Computed values

1. RhCu (P4/nmm), neutral copper-on-rhodium antisite defect, supercell size: 32 atoms: HSE12s D(E) averaged from about 0.4 eV below to about 0.4 eV above E_F 0.549 states/eV per atom
2. FePt2Ni8 (C2/m), (100) face, 18.5 Å thick layer: r2SCAN work function φ 4.81 eV
3. CsKMnCl4Br2 (I-4m2): r2SCAN net magnetization 0.33 μ_B/atom
4. Al2ScCd (I4/mmm): r2SCAN ΔE_f -0.33 eV atom⁻¹
5. SrTl, film, in (110) orientation,, approx. thickness 8 Å, Ba instead of the outermost Sr: WC (remark: doubtful) D(E) averaged from about 0.2 eV below to about 0.2 eV above E_F 0.530 states/eV per atom
6. Cs3RbAg2Bi2 (Pm), neutral bismuth vacancy defect (site 2 of 2), supercell size: 32 atoms: HSE12 calculated largest energy gap near the Fermi level 0.672 eV, calculated energy separation between the highest filled and lowest empty states 0.557 eV, net magnetic moment of the simulation cell (spin only) 1 μB, maximum site-projected spin moment 0.026 μB
7. Sc7CoBr12 (R-3), hafnium incorporated on the scandium sublattice (next to 5 Br and 1 Co), Hf doping level: 7.14%: B3LYP calculated energy separation between the highest filled and lowest empty states 0.821 eV, net magnetic moment of the simulation cell (spin only) 1 μB, maximum site-projected spin moment 0.659 μB
8. Ba4PtAg2 (C2/m): PBEsol volume per atom 37.4 Å³ per atom
9. LaNiO3 (R-3c), Rh substituting for Ni, 25% Rh: HSE06 D(E) averaged from about 0.4 eV below to about 0.4 eV above E_F 0.001 states/eV per atom, net magnetic moment of the simulation cell (spin only) 5 μB, maximum site-projected spin moment 1.678 μB
10. Y4Co2In3Ga (Cm): PET-OMat-S (machine-learned potential) ΔE_f -0.41 eV atom⁻¹
11. Hf2ZrSiC4 (P3m1), boron incorporated on the silicon sublattice, substituted fraction x = 1/4: HSE06 (remark: doubtful: it includes the strain energy of another functional's geometry) substitution energy 2.02 eV
12. Ir2Co (I4/mmm): SevenNet-l3i5 (machine-learned potential) volume per atom 13.3 Å³ per atom
13. MgSc3Ni2 (P4/mmm), (110) face, 4.4 Å thick layer: LDA (remark: doubtful: it includes the strain energy of another functional's geometry) surface energy γ 1.28 J m-2
14. monoclinic GdNbO4, fluorine incorporated on the oxygen sublattice (3-fold site), substituted fraction x = 1/16: r2SCAN net magnetic moment of the simulation cell (spin only) 27 μB, maximum site-projected spin moment 6.744 μB
15. Mg2SeTe (P3m1), (11-20) surface, 11.0 Å film: SevenNet-0 (machine-learned potential) surface energy γ 0.31 J m-2
16. KGaSe2 (C2/c), (001) face, 5.4 Å thick layer: HSE06 surface energy γ 0.28 J m-2
17. TiNbMo6 (Amm2), neutral molybdenum vacancy defect (site 1 of 4), 32-atom supercell, elemental reference states: PBEsol defect formation energy 4.36 eV
18. TiRh2Al (I4/mmm): mBEEF D(E) averaged from about 0.4 eV below to about 0.4 eV above E_F 0.361 states/eV per atom
19. NaMnGe2O6 (C2/c), nitrogen incorporated on the oxygen sublattice (4-fold site), N doping level: 4.17%: PBEsol (remark: doubtful) calculated largest energy gap near the Fermi level 0.430 eV
20. Pt2Si (P-62m), Al substituting for Pt (11-fold site), 8.33% Al: vdW-DF-cx D(E) averaged from about 0.4 eV below to about 0.4 eV above E_F 0.218 states/eV per atom
21. CdPbP2 (I-42d): HSE06 ΔE_f 0.06 eV atom⁻¹
22. Zr2CoSi (Pmc2_1): HSEsol D(E) averaged from about 0.4 eV below to about 0.4 eV above E_F 0.629 states/eV per atom
23. LaIn2BiSe4 (P2/m), sulfur incorporated on the selenium sublattice (next to 2 Bi, 3 In and 1 La), substituted fraction x = 1/16: MACE-MPA-0 (machine-learned potential) substitution energy 0.04 eV
24. CuInTe2 (I-42d), tantalum incorporated on the indium sublattice, substituted fraction x = 1/8: PBEsol net magnetic moment of the simulation cell (spin only) 1.926 μB, maximum site-projected spin moment 1.029 μB
25. Sr3TiSnO7 (I4mm): r2SCAN volume per atom 13.6 Å³ per atom
26. La2Fe2GeSi (P4mm), neutral interstitial iron, supercell size: 24 atoms: SCAN D(E) averaged from about 0.4 eV below to about 0.4 eV above E_F 0.777 states/eV per atom
27. Ir3Al4 (R-3m), (0001) face, 13.5 Å thick layer: PBEsol work function φ 4.50 eV
28. SrGaAlSe4 (P4/nbm), (101) surface, 4.8 Å film: HSE06 calculated band gap 3.27 eV
29. LaRhGa5 (P4/mmm), neutral interstitial boron, supercell size: 28 atoms: r2SCAN maximum host-atom displacement 0.885 Å
30. Ta2MoZn (P4/mmm), neutral Zn vacancy, 32-atom cell, from the pure elements: vdW-DF2 (remark: doubtful: it includes the strain energy of another functional's geometry) defect formation energy 1.14 eV
31. ZrTiGe (I4/mmm): PBEsol+DMFT largest long-lived d-shell local moment in the paramagnetic state 0.335 μB, largest instantaneous d-electron local moment 1.666 μB, QP mass enhancement 1.252
32. NaAuGe (Imm2): MVS D(E) averaged from about 0.4 eV below to about 0.4 eV above E_F 0.262 states/eV per atom